Compound & Symmetry & Case & Functional & Remark & Result & experiment \\
\hline
Cd4ZnTe5 & No. 82 & temperature: 300, grain: 20 & Boltzmann equation in the hybrid HSE06 & - & mean lattice thermal conductivity at 300 K by the Boltzmann equation in HSE06 5.13 W/(m K); lattice thermal conductivity in its worst direction at 300 K by the Boltzmann equation in HSE06 4.89 W/(m K); ratio of the best direction's lattice thermal conductivity to the worst's at 300 K by the Boltzmann equation in HSE06 1.07; mean width of the phonons, as a share of their frequency, at 300 K by the Boltzmann equation in HSE06 1.74 %; share of the lattice thermal conductivity that is tunnelling between modes at 300 K by the Boltzmann equation in HSE06 2.18 %; mean lattice thermal conductivity in HSE06 at 300 K in grains of 20 nm 1.13 W/(m K) & - \\
ScInS3 & No. 161 & temperature: 300 & Boltzmann equation in the hybrid HSE06 & - & mean lattice thermal conductivity at 300 K by the Boltzmann equation in HSE06 2.95 W/(m K); lattice thermal conductivity in HSE06 at 300 K in the worst direction 2.69 W/(m K); ratio of the best direction's lattice thermal conductivity to the worst's at 300 K by the Boltzmann equation in HSE06 1.29; mean width of the phonons, as a share of their frequency, at 300 K by the Boltzmann equation in HSE06 3.19 %; share of the lattice thermal conductivity that is tunnelling between modes at 300 K by the Boltzmann equation in HSE06 12.10 % & - \\
Y2CTe & No. 194 & temperature: 300 & Boltzmann equation in the hybrid HSE06 & without scattering by electrons; metallic, and in good metals electrons carry most of the heat; the lattice part leaves out scattering by electrons, so may be too high & mean lattice thermal conductivity at 300 K by the Boltzmann equation in HSE06 5.42 W/(m K); lattice thermal conductivity in its worst direction at 300 K by the Boltzmann equation in HSE06 5.17 W/(m K); ratio of the best direction's lattice thermal conductivity to the worst's at 300 K by the Boltzmann equation in HSE06 1.15 & - \\
scheelite CaWO4 & - & temperature: 300 & Boltzmann equation in the hybrid HSE06 & - & mean lattice thermal conductivity at 300 K by the Boltzmann equation in HSE06 2.37 W/(m K); lattice thermal conductivity in its worst direction at 300 K by the Boltzmann equation in HSE06 2.30 W/(m K); ratio of the best direction's lattice thermal conductivity to the worst's at 300 K by the Boltzmann equation in HSE06 1.05; mean width of the phonons, as a share of their frequency, at 300 K by the Boltzmann equation in HSE06 3.17 %; share of the lattice thermal conductivity that is tunnelling between modes at 300 K by the Boltzmann equation in HSE06 14.65 % & thermal conductivity 4.6 W/(m K) (single crystal) \\
Y2SiSe & I41/amd & temperature: 300 & Boltzmann equation in the hybrid HSE06 & without scattering by electrons; metallic, and in good metals electrons carry most of the heat; the lattice part leaves out scattering by electrons, so may be too high & mean lattice thermal conductivity at 300 K by the Boltzmann equation in HSE06 20.76 W/(m K); lattice thermal conductivity in its worst direction at 300 K by the Boltzmann equation in HSE06 18.06 W/(m K); ratio of the best direction's lattice thermal conductivity to the worst's at 300 K by the Boltzmann equation in HSE06 1.22 & - \\
chalcopyrite MgSnP2 & - & temperature: 300 & Boltzmann equation in the hybrid HSE06 & - & mean lattice thermal conductivity at 300 K by the Boltzmann equation in HSE06 20.25 W/(m K); lattice thermal conductivity in its worst direction at 300 K by the Boltzmann equation in HSE06 19.15 W/(m K); ratio of the best direction's lattice thermal conductivity to the worst's at 300 K by the Boltzmann equation in HSE06 1.17; mean width of the phonons, as a share of their frequency, at 300 K by the Boltzmann equation in HSE06 0.72 %; share of the lattice thermal conductivity that is tunnelling between modes at 300 K by the Boltzmann equation in HSE06 0.63 % & - \\
pyroxene-type BiGaO3 & - & temperature: 300 & Boltzmann equation in the hybrid HSE06 & - & mean lattice thermal conductivity at 300 K by the Boltzmann equation in HSE06 2.90 W/(m K); lattice thermal conductivity in its worst direction at 300 K by the Boltzmann equation in HSE06 1.68 W/(m K); ratio of the best direction's lattice thermal conductivity to the worst's at 300 K by the Boltzmann equation in HSE06 2.54; mean width of the phonons, as a share of their frequency, at 300 K by the Boltzmann equation in HSE06 2.72 %; share of the lattice thermal conductivity that is tunnelling between modes at 300 K by the Boltzmann equation in HSE06 16.04 % & - \\
double perovskite Ba2ScTaO6 & - & temperature: 300 & Boltzmann equation in the hybrid HSE06 & - & mean lattice thermal conductivity at 300 K by the Boltzmann equation in HSE06 6.92 W/(m K); lattice thermal conductivity in its worst direction at 300 K by the Boltzmann equation in HSE06 6.92 W/(m K); ratio of the best direction's lattice thermal conductivity to the worst's at 300 K by the Boltzmann equation in HSE06 1.00; mean width of the phonons, as a share of their frequency, at 300 K by the Boltzmann equation in HSE06 1.87 %; share of the lattice thermal conductivity that is tunnelling between modes at 300 K by the Boltzmann equation in HSE06 5.47 % & - \\
LuMoO4 & C2/c & temperature: 300 & Boltzmann equation in the hybrid HSE06 & without scattering by spins & mean lattice thermal conductivity at 300 K by the Boltzmann equation in HSE06 5.38 W/(m K); lattice thermal conductivity in its worst direction at 300 K by the Boltzmann equation in HSE06 4.37 W/(m K); ratio of the best direction's lattice thermal conductivity to the worst's at 300 K by the Boltzmann equation in HSE06 1.39 & - \\
ZrGe2O6 & No. 162 & temperature: 300 & Boltzmann equation in the hybrid HSE06 & - & mean lattice thermal conductivity at 300 K by the Boltzmann equation in HSE06 16.95 W/(m K); lattice thermal conductivity in its worst direction at 300 K by the Boltzmann equation in HSE06 15.54 W/(m K); ratio of the best direction's lattice thermal conductivity to the worst's at 300 K by the Boltzmann equation in HSE06 1.14; mean width of the phonons, as a share of their frequency, at 300 K by the Boltzmann equation in HSE06 1.21 %; share of the lattice thermal conductivity that is tunnelling between modes at 300 K by the Boltzmann equation in HSE06 2.53 % & - \\
Zn4Ta2O9 & P-3c1 & temperature: 300 & Boltzmann equation in the hybrid HSE06 & - & mean lattice thermal conductivity at 300 K by the Boltzmann equation in HSE06 2.77 W/(m K); lattice thermal conductivity in its worst direction at 300 K by the Boltzmann equation in HSE06 2.68 W/(m K); ratio of the best direction's lattice thermal conductivity to the worst's at 300 K by the Boltzmann equation in HSE06 1.10; mean width of the phonons, as a share of their frequency, at 300 K by the Boltzmann equation in HSE06 4.75 %; share of the lattice thermal conductivity that is tunnelling between modes at 300 K by the Boltzmann equation in HSE06 24.51 % & - \\
LiInS2 & Pna21 & temperature: 300 & Boltzmann equation in the hybrid HSE06 & - & mean lattice thermal conductivity at 300 K by the Boltzmann equation in HSE06 6.63 W/(m K); lattice thermal conductivity in its worst direction at 300 K by the Boltzmann equation in HSE06 6.06 W/(m K); ratio of the best direction's lattice thermal conductivity to the worst's at 300 K by the Boltzmann equation in HSE06 1.24; mean width of the phonons, as a share of their frequency, at 300 K by the Boltzmann equation in HSE06 1.18 %; share of the lattice thermal conductivity that is tunnelling between modes at 300 K by the Boltzmann equation in HSE06 1.62 % & thermal conductivity 0.076 W/(cm K) \\
BeAl2Te4 & No. 82 & temperature: 300 & Boltzmann equation in the hybrid HSE06 & - & mean lattice thermal conductivity at 300 K by the Boltzmann equation in HSE06 9.51 W/(m K); lattice thermal conductivity in its worst direction at 300 K by the Boltzmann equation in HSE06 9.43 W/(m K); ratio of the best direction's lattice thermal conductivity to the worst's at 300 K by the Boltzmann equation in HSE06 1.01; mean width of the phonons, as a share of their frequency, at 300 K by the Boltzmann equation in HSE06 0.50 %; share of the lattice thermal conductivity that is tunnelling between modes at 300 K by the Boltzmann equation in HSE06 0.38 % & - \\
HgZnSn2As4 & No. 82 & temperature: 300 & Boltzmann equation in the hybrid HSE06 & without scattering by electrons & mean lattice thermal conductivity at 300 K by the Boltzmann equation in HSE06 4.78 W/(m K); lattice thermal conductivity in its worst direction at 300 K by the Boltzmann equation in HSE06 4.67 W/(m K); ratio of the best direction's lattice thermal conductivity to the worst's at 300 K by the Boltzmann equation in HSE06 1.03 & - \\
Sc4C3 & No. 220 & temperature: 300 & Boltzmann equation in the hybrid HSE06 & - & mean lattice thermal conductivity at 300 K by the Boltzmann equation in HSE06 11.76 W/(m K); lattice thermal conductivity in its worst direction at 300 K by the Boltzmann equation in HSE06 11.76 W/(m K); ratio of the best direction's lattice thermal conductivity to the worst's at 300 K by the Boltzmann equation in HSE06 1.00; mean width of the phonons, as a share of their frequency, at 300 K by the Boltzmann equation in HSE06 1.00 %; share of the lattice thermal conductivity that is tunnelling between modes at 300 K by the Boltzmann equation in HSE06 6.00 % & - \\
ZrOTe & No. 129 & temperature: 300 & Boltzmann equation in the hybrid HSE06+D3 & - & mean lattice thermal conductivity at 300 K by the Boltzmann equation in HSE06 11.32 W/(m K); lattice thermal conductivity in its worst direction at 300 K by the Boltzmann equation in HSE06 2.81 W/(m K); ratio of the best direction's lattice thermal conductivity to the worst's at 300 K by the Boltzmann equation in HSE06 5.54; mean width of the phonons, as a share of their frequency, at 300 K by the Boltzmann equation in HSE06 1.27 %; share of the lattice thermal conductivity that is tunnelling between modes at 300 K by the Boltzmann equation in HSE06 0.93 % & - \\